Within r²SCAN on HSE06 geometries, C on O's site next to Hf on Al's site in α-Al2O3 (space group R-3c) (charge 0, spin 1/2, about C1 symmetry, nucleus: O with 3 Al at 1.84 to 1.99 Å and 1 Hf at 2.06 Å, 4.05 Å from the atom with the most spin) is found to have a quadrupole coupling eQVzz/h of ¹⁷O of 2.17 MHz and a net spin on the atom (in its Voronoi cell) of 0.027 electrons. An N atom (bonded to 4 Ga at 1.95 to 1.97 Å; 3.2 Å from the defect's centre; 3.5 Å into the GaN from the interface) at an N vacancy (charge 0; spin moment 1 μB; 4.4 Å into the GaN from the interface) in a stack of SiO2 on GaN(1-100) was studied in PBEsol ΔSCF on HSE06 geometries (remark: atoms' shifts narrowly missed their lab check; one small model of the interface; the mean of any spin-split line), where its core-level N 1s binding-energy shift (relative to the mean line inside the GaN without the defect) equals -0.09 eV. The ligand transfer F* + SiCl2(CH3)2 → Cl* + SiFCl(CH3)2, which hands Cl to a top Al atom (originally bonded to 5 F) on α-AlF3, (11-20) surface (1.39 nm² surface cell) was studied in HSE06-D3(BJ)//r²SCAN+rVV10 (remark: not checked against measurements), where its energy of the most strongly bound state found (relative to the separated reactants) equals -1.46 eV and its reaction energy (from the most strongly bound state found to the separated products) equals 1.27 eV. Interstitial Ni at the Ga core of the vacancy-type Frank partial dislocation in GaAs (space group F-43m) ((111) stacking fault bounded by a 1/3⟨111⟩ partial running along ⟨110⟩, minimum-energy core found, linear defect density 1 per 16.0 Å) was studied in r²SCAN (remark: not checked against measurements; includes the potential of a charged line, which depends on the cell), where its transition level above the bulk valence band (+2/+1, at the core) equals 0.14 eV and its transition level above the bulk valence band (+1/0, at the core) equals 0.32 eV. Within r²SCAN, HfO2(100) surface (space group Pca2_1) (polar orthorhombic structure, axes b < c < a, 15.7 Å slab, relaxed in the 1×1 cell, cut between atomic planes 0.17 Å apart, with O outermost on both sides, for the Hf atom 0.94 Å below the outermost atom) (remark: may depend on the slab's thickness; not fully relaxed) is found to have an outward displacement from the bulk site of -0.03 Å, a lateral displacement from the bulk site of 0.04 Å, a Bader charge of 2.58 e and a shortest Hf-O distance of 1.968 Å. a 2-atom Re nanocluster on the CH3-capped Si(111) surface, one CH3 per top Si atom (most stable three-dimensional or standing geometry) was studied in r²SCAN+rVV10, where its shortest Re-Re distance within the cluster equals 2.08 Å, its shortest distance to a surface H atom equals 1.99 Å, its net Bader charge on the cluster equals 0.18 e, its net Hirshfeld spin moment on the cluster equals 1.9 μB and its adhesion energy against the free cluster frozen in this shape (positive if bound) equals 0.36 eV. Within HSE06//r²SCAN+rVV10, the removal of one surface atom as GeCl2(g) on Ge(111) terminated with 1 ML Cl (one per top Ge atom) and carrying an extra 9.6 Cl/nm² (1.25 nm² surface cell) (remark: not checked against measurements; a rebuilt layer, which a real surface needn't reach; an upper bound) is found to have a removal energy (at the easiest site found, with any ligands taken from the surface) of 1.44 eV. Ge/Rh(111) (single adatom) was studied in transition-state theory on PBEsol (remark: the same calculation in r2SCAN+rVV10 missed its lab check on barriers), where its rate per path of hopping in the easiest direction (25 °C) equals 6.8e+08 s⁻¹, its rate per path of hopping in the easiest direction (100 °C) equals 3.6e+09 s⁻¹, its rate per path of hopping in the easiest direction (250 °C) equals 2.4e+10 s⁻¹ and its rate per path of hopping in the easiest direction (400 °C) equals 6.7e+10 s⁻¹. gaseous SbH2(NiPr2) (name: (diisopropylamido)dihydridoantimony) was studied in ωB97M-V//ωB97X-D3(BJ) (remark: not checked against measurements; the ion is at best metastable), where its adiabatic ionization energy equals 7.21 eV, its adiabatic electron affinity equals -0.25 eV and its anion vertical detachment energy equals 1.22 eV. Within rev-vdW-DF2, the CoCl2* + H* → CoCl* + HCl* reaction on Co/Si-terminated CoSi(100) predosed to 15.4 H per nm² (surface cell area 1.17 nm²) (remark: this method missed its lab check on clean surfaces' barriers; no saddle, and the path may rise further) is found to have an energy of the proposed path's top above the separately adsorbed reactants of 1.44 eV. Ni2AuSn4 (space group R-3m) was studied in r²SCAN + SOC + Boltzmann transport (remark: the same calculation in r2SCAN missed its lab check), where its phonon-limited resistivity at 373 K (along a) equals 10.5 μΩ cm, its phonon-limited resistivity at 373 K (along c) equals 26.3 μΩ cm and its phonon-limited resistivity at 373 K (averaged over directions) equals 13.2 μΩ cm. Within r²SCAN, an extra Ir atom in amorphous Zn2SiO4 (charge 0, mean over cells' lowest sites) (remark: this method missed its lab check; a learned potential made the glass; charge or spin leaves the guest in some cells) is found to have a distance from Ir to its nearest atom of 1.98 Å. V_S in sphalerite (ZnS) (total spin moment of 1 μB in the +1 charge state and 0 μB in the 0 charge state) was studied in r²SCAN (remark: one charge is never the lowest (negative U); one vibration describes it poorly; from an extrapolated curve; such values missed their lab check), where its Huang Rhys factor (charge +1, from the geometry of charge 0) equals 130. An O atom (bonded to 3 In; 3.53 Å from the defect) at an O vacancy holding one H (charge -1; as H on metal; the missing O was bonded to 2 In, 1 Ga and 1 Zn; nearest metals In at 1.7 Å, Ga at 1.8 Å, Zn at 2.3 Å, In at 2.5 Å and Zn at 3.8 Å) in amorphous indium gallium zinc oxide with an atomic ratio of In:Ga:Zn = 4:1:1 was studied in r²SCAN (remark: not checked against measurements; a learned potential made the glass; metals trap two of the electrons, and in HSE06 such forms are almost never as stable as charge +1; without the cell's charged background, about 0.2 eV higher per unit of positive charge; with the core hole its sign may differ), where its initial-state O 1s binding-energy shift (relative to its element's mean in the defect-free film) equals -0.22 eV and its initial-state O 1s binding-energy shift (relative to the same atom without the defect) equals -0.08 eV. Within r²SCAN+rVV10, wurtzite Al0.67Sc0.33N with Y on 16.7% of the cation sites ((0001) film at 0% biaxial strain, one quasi-random Al24Sc16Y8N48 cell, uniform polarization reversal through the layered hexagonal structure) (remark: not checked against measurements) is found to have a switching barrier of 174.9 meV per formula unit and an energy of the reversed state relative to the start, with the dopants left in place of -0.6 meV per formula unit. Within DD-PBE0 on HSE06 geometries, V_O–Zn_Ga in beta-Ga2O3 (charge 0, spin 1/2, on the O site with 3 Ga at a mean 1.91 Å and the Ga site with 6 O at a mean 2.00 Å, about C1 symmetry, nucleus: Zn with 5 O at 1.96 to 2.16 Å, part of the defect, 3.38 Å from the atom with the most spin) (remark: this charge is never the stable one; the isotropic part lacks core polarization) is found to have an isotropic ⁶⁷Zn hyperfine coupling a of 10.2 MHz and an axial ⁶⁷Zn hyperfine coupling b (A∥ = a + 2b) of 2.06 MHz.